Formula  Case  Functional  Remark  Result
amorphous Ga-Zn-O with Ga:Zn = 1:5  Zn atom (bonded to 4 O; 3.81 Å from the defect) at an O vacancy (charge 0; the missing O was bonded to 1 Ga and 2 Zn; nearest metals Ga at 1.5 Å, Zn at 1.5 Å, Zn at 2.2 Å, Zn at 3.2 Å and Zn at 3.6 Å)  LAK on r2SCAN geometries  such values missed their lab check; a learned potential made the glass  QCC C_Q for Zn-67 28.3 MHz
amorphous Ga-Zn-O with Ga:Zn = 1:2  Zn atom (with a share of the trapped electrons; neighbours O at 1.93, 1.95 and 2.47 Å; nearest metal Zn at 2.51 Å; 1.41 Å from the defect) at an O vacancy (charge 0; the missing O was bonded to 1 Ga and 3 Zn; nearest metals Zn at 1.4 Å, Zn at 1.8 Å, Zn at 1.8 Å, Ga at 3.2 Å and Zn at 3.2 Å)  r²SCAN  such values missed their lab check; a learned potential made the glass; includes a lasting rearrangement of the glass  QCC C_Q for Zn-67 38.1 MHz; quadrupolar asymmetry 0.41